{"formula": "zinc-blende cadmium sulfide", "sg": "F-43m, no. 216", "xc": "DFT (PBEsol)", "lattice constant a [Å]": 5.837, "observed": "a = 5.82 Å (zincblende, synthetic)"}
{"formula": "Ta2VN3", "sg": "P-6, no. 174", "xc": "DFT (r2SCAN)", "lattice constant a [Å]": 5.114, "lattice constant c [Å]": 2.838}
{"formula": "divanadium hydride (V2H)", "sg": "I41/amd, no. 141", "case": "Ni_V defect, 6.25% Ni doping", "xc": "DFT (PBEsol)", "lattice constant a [Å]": 5.798, "lattice constant c [Å]": 6.582, "mean distance from the doped site to its nearest neighbour [Å]": 1.793, "change in volume per atom [%]": -0.996}
{"formula": "GaAl2N3", "sg": "P63mc", "case": "C substituting for N (next to 1 Al and 3 Ga), 5.56% C", "xc": "DFT (PBE)", "lattice constant a [Å]": 3.157, "lattice constant c [Å]": 15.42, "mean distance from the doped site to its 4 nearest neighbours [Å]": 1.964, "change in volume per atom [%]": 0.736}
{"formula": "In2GaAlSb4", "sg": "R3m, no. 160", "xc": "DFT (PBE)", "lattice constant a [Å]": 4.549, "lattice constant c [Å]": 44.55}
{"formula": "Mg4Ge4SN7", "sg": "P1, no. 1", "case": "close dopant pair", "xc": "DFT (PBEsol)", "lattice constant a [Å]": 7.749, "lattice constant b [Å]": 7.854, "lattice constant c [Å]": 8.602, "shortest distance between the two S atoms [Å]": 3.217}
{"formula": "Pd4Pt2Si3", "sg": "Amm2", "xc": "DFT (PBE)", "lattice constant a [Å]": 3.621, "lattice constant b [Å]": 11.25, "lattice constant c [Å]": 6.455, "density [g/cm³]": 11.36, "mean distance to the nearest neighbour [Å]": 2.463, "mean distance from Pd to its 4 nearest neighbours [Å]": 2.601}
{"formula": "BaPd2PSb", "sg": "Cm, no. 8", "xc": "DFT (PBEsol)", "lattice constant a [Å]": 6.117, "lattice constant b [Å]": 6.134, "lattice constant c [Å]": 6.011, "density [g/cm³]": 7.405, "mean distance to the nearest neighbour [Å]": 2.678, "mean distance from Sb to its 5 nearest neighbours [Å]": 2.716}
{"formula": "MoSi2-type Hf2Cu", "sg": "I4/mmm", "case": "Pt substituting for Cu, under -0.8% of biaxial strain in the (001) plane, 1 in 9", "xc": "DFT (PBEsol)", "lattice constant a [Å]": 3.109, "mean distance from the doped site to its 12 nearest neighbours [Å]": 2.910, "change in volume per atom [%]": 0.476}
{"formula": "Ti3TaSi8", "sg": "C222, no. 21", "case": "Mn_Ti defect (site 2 of 2), substitution level 1/6", "xc": "DFT (PBE)", "lattice constant a [Å]": 8.248, "lattice constant b [Å]": 8.557, "lattice constant c [Å]": 4.756, "mean distance from the doped site to its 10 nearest neighbours [Å]": 2.622, "change in volume per atom [%]": -2.062}
{"formula": "SnReS4", "sg": "P-6m2, no. 187", "case": "Cl_S defect (next to 3 Re), substitution level 1/16", "xc": "PBE+D3(BJ)", "lattice constant a [Å]": 3.420, "lattice constant c [Å]": 11.76, "mean distance from the doped site to its 3 nearest neighbours [Å]": 2.683, "change in volume per atom [%]": 1.145}
{"formula": "Mg2AuZnSn2", "sg": "R3m", "case": "Mn substituting for Mg (4-fold site), 1 in 8", "xc": "DFT (PBEsol)", "lattice constant a [Å]": 4.496, "lattice constant c [Å]": 22.05, "mean distance from the doped site to its 4 nearest neighbours [Å]": 2.715, "change in volume per atom [%]": -1.252}